Computed values

| crystal | system | theory | remark | share of the named motion in the band [%] |
|---|---|---|---|---|
| α-cristobalite SiO2(101) with 4.9 single silanols per nm² | band of the wag of NH2 bonded to Hf and N (mixed with the bend of OH bonded to Hf and Si; one mode per cell) at the reacting site after the step O-HfCl3* + N2H4 → O-HfCl2(NHNH2)* + HCl (earlier: HfCl4 binds at O-H and loses Cl as HCl), 1.6 nm² cell | r²SCAN+rVV10 | the product may have lower forms | 28 |